Calculated properties

r2SCAN run on CaFeO2Br in C2/m finished: ΔEf = -2.23 eV atom⁻¹